DFT results

| crystal | method | remark | ΔEc (Si0.03125Ge0.96875 relative to In0.0625Ga0.9375As) [eV] |
|---|---|---|---|
| InGaAs (In fraction 0.0625)/SiGe (Ge fraction 0.96875) heterostructure, (110) orientation, at the in-plane lattice constant of GaAs | HSE06 + spin-orbit coupling | this method failed a lab check: barrier for electrons | 0.0423 |